crystal & case & theory & remark & isotropic component of the ¹⁷O hyperfine tensor [MHz] & smallest-magnitude ¹⁷O A-tensor principal component [MHz] & intermediate-magnitude principal value of the ¹⁷O hyperfine tensor [MHz] & principal ¹⁷O HFCC (largest in magnitude) [MHz] \\
\hline
a-Ga-Zn-O (cation ratio Ga:Zn = 1:1) & O atom (neighbours Ga at 1.83 Å (which has 3 O), Ga at 1.87 Å (4 O), Zn at 2.04 Å (4 O); 1.96 Å from the defect) at an O vacancy holding one H (charge 0; as H on metal; the missing O was bonded to 2 Ga and 1 Zn; nearest metals Zn at 1.9 Å, Ga at 1.9 Å, Ga at 2.3 Å, Zn at 3.3 Å and Ga at 3.3 Å) & LAK on r2SCAN geometries & not checked against measurements; a learned potential made the glass; this form is never the stable one in HSE06 & -49.8 & -34.7 & -35.2 & -79.6 \\
amorphous InGaZnO$_4$ with a low mass density of 5.24 g cm⁻³ & O atom (neighbours Ga at 1.79 Å (which has 4 O), Ga at 1.82 Å (3 O), Zn at 1.96 Å (4 O); 2.84 Å from the defect) at an O vacancy (charge +1; the missing O was bonded to 1 Ga and 2 Zn; nearest metals Ga at 1.9 Å, Zn at 2.3 Å, Zn at 2.3 Å, Zn at 3.1 Å and In at 3.7 Å) & HSE06 on r2SCAN geometries & not checked against measurements; a learned potential made the glass; this form is never the stable one in HSE06 & -66.5 & -56.2 & -56.7 & -86.5 \\
amorphous indium gallium zinc oxide with an atomic ratio of In:Ga:Zn = 2:3:1 & O atom (neighbours Ga at 1.86 Å (which has 4 O), Zn at 1.93 Å (4 O), In at 2.11 Å (4 O); 2.98 Å from the defect) at an O vacancy (charge +1; the missing O was bonded to 1 In and 2 Ga; nearest metals Ga at 1.8 Å, In at 1.9 Å, Ga at 2.8 Å, Ga at 3.2 Å and Ga at 3.6 Å) & DFT (r2SCAN) & not checked against measurements; a learned potential made the glass; this form is never the stable one in HSE06 & -47.2 & -34.9 & -35.4 & -71.4 \\
amorphous indium gallium zinc oxide with an atomic ratio of In:Ga:Zn = 1:3:2 & O atom (neighbours Ga at 1.83 Å (which has 4 O), Zn at 1.98 Å (4 O), Zn at 2.15 Å (4 O); 2.41 Å from the defect) at interstitial H (charge 0; as H on metal; nearest metals Zn at 1.7 Å, Zn at 1.9 Å, Zn at 2.7 Å, In at 2.8 Å and Zn at 2.8 Å) & HSE06 on r2SCAN geometries & a learned potential made the glass; this form is never the stable one in HSE06 & -41.2 & -22.5 & -22.7 & -78.6 \\
amorphous indium gallium zinc oxide with an atomic ratio of In:Ga:Zn = 1:3:6 & O atom (neighbours Ga at 1.81 Å (which has 3 O), Zn at 1.87 Å (4 O), Zn at 1.91 Å (4 O); 2.89 Å from the defect) at an O vacancy (charge +1; the missing O was bonded to 2 Ga and 2 Zn; nearest metals Ga at 1.8 Å, Zn at 2.2 Å, Zn at 2.4 Å, Ga at 3.0 Å and Zn at 3.1 Å) & LAK on r2SCAN geometries & not checked against measurements; a learned potential made the glass; it may ionize in a larger cell; this form is never the stable one in HSE06 & -72.0 & -63.9 & -64.0 & -88.2 \\
amorphous indium gallium zinc oxide with an atomic ratio of In:Ga:Zn = 1:1:2 & O atom (neighbours Zn at 1.94 Å (which has 4 O), Zn at 1.95 Å (4 O), In at 2.19 Å (6 O), In at 2.23 Å (6 O); 4.45 Å from the defect) at interstitial H (charge 0; as H on metal; nearest metals Zn at 1.7 Å, In at 1.8 Å, Zn at 2.7 Å, Ga at 3.3 Å and In at 3.4 Å) & LAK on r2SCAN geometries & a learned potential made the glass; the structure isn't a minimum in HSE06; this form is never the stable one in HSE06 & -16.2 & 2.7 & 2.9 & -54.1 \\
amorphous indium gallium zinc oxide with an atomic ratio of In:Ga:Zn = 2:1:1 & O atom (neighbours In at 2.17 Å (which has 5 O), In at 2.21 Å (5 O), In at 2.21 Å (5 O), In at 2.25 Å (6 O); 2.99 Å from the defect) at an O vacancy (charge +1; the missing O was bonded to 1 In, 1 Ga and 1 Zn; nearest metals Zn at 1.7 Å, Ga at 2.0 Å, In at 2.2 Å, Ga at 2.8 Å and Zn at 3.5 Å) & HSE06 on r2SCAN geometries & not checked against measurements; a learned potential made the glass; it may ionize in a larger cell; this form is never the stable one in HSE06 & -33.3 & -25.5 & -25.7 & -48.6 \\
amorphous indium gallium zinc oxide with an atomic ratio of In:Ga:Zn = 1:4:1 & O atom (neighbours Ga at 1.78 Å (which has 3 O), Ga at 1.90 Å (5 O), In at 2.20 Å (5 O); 2.95 Å from the defect) at an O vacancy (charge +1; the missing O was bonded to 1 In and 2 Ga; nearest metals Ga at 1.5 Å, Ga at 1.8 Å, In at 2.2 Å, Ga at 3.4 Å and In at 3.4 Å) & LAK on r2SCAN geometries & not checked against measurements; a learned potential made the glass; this form is never the stable one in HSE06 & -38.4 & -23.7 & -24.1 & -67.3 \\
amorphous In-Zn oxide (In:Zn = 2:1) & O atom (neighbours Zn at 1.97 Å (which has 4 O), Zn at 2.03 Å (5 O), In at 2.16 Å (6 O), In at 2.17 Å (6 O); 2.36 Å from the defect) at interstitial H (charge 0; as H on metal; nearest metals Zn at 1.8 Å, Zn at 1.9 Å, Zn at 2.4 Å, In at 2.6 Å and In at 2.9 Å) & LAK on r2SCAN geometries & a learned potential made the glass; the structure isn't a minimum in HSE06; this form is never the stable one in HSE06 & -25.7 & -12.5 & -12.6 & -51.8 \\
amorphous indium gallium zinc oxide with an atomic ratio of In:Ga:Zn = 2:1:2 & O atom (neighbours In at 2.10 Å (which has 6 O), Zn at 2.17 Å (5 O), In at 2.29 Å (5 O), In at 2.35 Å (4 O); 2.88 Å from the defect) at an O vacancy (charge +1; the missing O was bonded to 2 In and 2 Zn; nearest metals In at 2.3 Å, In at 2.3 Å, Zn at 2.7 Å, Zn at 3.1 Å and In at 3.7 Å) & LAK on r2SCAN geometries & not checked against measurements; a learned potential made the glass; it may ionize in a larger cell; this form is never the stable one in HSE06 & -78.0 & -69.0 & -70.0 & -94.0 \\
amorphous Ga-Zn oxide (Ga:Zn = 1:2) & O atom (neighbours Ga at 1.85 Å (which has 3 O), Ga at 1.88 Å (4 O), Zn at 2.01 Å (4 O); 2.07 Å from the defect) at an O vacancy (charge +1; the missing O was bonded to 1 Ga and 3 Zn; nearest metals Ga at 1.6 Å, Zn at 2.3 Å, Zn at 2.4 Å, Zn at 2.5 Å and Ga at 3.5 Å) & DFT (r2SCAN) & not checked against measurements; a learned potential made the glass; this form is never the stable one in HSE06 & -25.4 & -16.2 & -16.2 & -43.7 \\
a-Ga-Zn-O (cation ratio Ga:Zn = 1:5) & O atom (neighbours Ga at 1.84 Å (which has 3 O), Zn at 1.89 Å (4 O), Zn at 2.01 Å (4 O), Zn at 2.41 Å (4 O); 2.44 Å from the defect) at an O vacancy (charge +1; the missing O was bonded to 1 Ga and 3 Zn; nearest metals Ga at 1.7 Å, Zn at 1.9 Å, Zn at 2.2 Å, Zn at 2.7 Å and Zn at 3.3 Å) & HSE06 on r2SCAN geometries & not checked against measurements; a learned potential made the glass; the structure isn't a minimum in HSE06; this form is never the stable one in HSE06 & -25.8 & -13.0 & -13.5 & -50.9 \\
a-In-Zn-O (cation ratio In:Zn = 1:3) & O atom (neighbours Zn at 2.10 Å (which has 5 O), In at 2.14 Å (5 O), In at 2.17 Å (5 O), In at 2.19 Å (5 O); 3.12 Å from the defect) at an O vacancy (charge +1; the missing O was bonded to 2 In and 2 Zn; nearest metals In at 2.0 Å, Zn at 2.4 Å, In at 2.5 Å, Zn at 2.7 Å and Zn at 2.8 Å) & HSE06 on r2SCAN geometries & not checked against measurements; a learned potential made the glass; it may ionize in a larger cell; this form is never the stable one in HSE06 & -41.2 & -31.8 & -31.9 & -60.0 \\
amorphous indium gallium zinc oxide with an atomic ratio of In:Ga:Zn = 5:1:3 & O atom (neighbours Zn at 1.96 Å (which has 4 O), In at 2.09 Å (6 O), In at 2.17 Å (3 O), In at 2.55 Å (6 O); 4.23 Å from the defect) at an O vacancy holding one H (charge 0; as H on metal; the missing O was bonded to 2 In, 1 Ga and 1 Zn; nearest metals Ga at 2.0 Å, In at 2.1 Å, In at 2.2 Å, Zn at 2.4 Å and In at 3.4 Å) & HSE06 on r2SCAN geometries & not checked against measurements; a learned potential made the glass; this form is never the stable one in HSE06 & -28.4 & -17.7 & -17.9 & -49.6 \\
a-In-Zn-O (cation ratio In:Zn = 1:2) & O atom (neighbours Zn at 1.95 Å (which has 4 O), Zn at 1.96 Å (4 O), Zn at 2.06 Å (5 O), In at 2.08 Å (3 O); 4.86 Å from the defect) at an O vacancy holding one H (charge 0; as H on metal; the missing O was bonded to 3 Zn; nearest metals Zn at 1.6 Å, Zn at 1.7 Å, Zn at 2.8 Å, Zn at 3.1 Å and In at 3.2 Å) & HSE06 on r2SCAN geometries & not checked against measurements; a learned potential made the glass; this form is never the stable one in HSE06 & -37.8 & -23.8 & -24.0 & -65.5 \\
amorphous indium gallium zinc oxide with an atomic ratio of In:Ga:Zn = 4:1:1 & O atom (neighbours Zn at 2.00 Å (which has 4 O), In at 2.12 Å (4 O), In at 2.16 Å (5 O), In at 2.32 Å (5 O); 3.01 Å from the defect) at an O vacancy (charge +1; the missing O was bonded to 3 In and 1 Zn; nearest metals In at 2.2 Å, In at 2.3 Å, Zn at 2.6 Å, In at 2.6 Å and Ga at 3.3 Å) & DFT (r2SCAN) & not checked against measurements; a learned potential made the glass; it may ionize in a larger cell; this form is never the stable one in HSE06 & -106 & -97.0 & -97.0 & -125 \\